Computed values

| formula | space group | system | theory | remark | highest zone-center phonon frequency [cm-1] |
|---|---|---|---|---|---|
| ordered ZnSn0.5Si0.5O3 | #146 | - | GGA-PBE | without LO-TO splitting | 664 |
| Pt2Si | I4/mmm | -1% biaxial strain in the (001) plane | PET-OMAD-S (machine-learned potential) | without LO-TO splitting | 333 |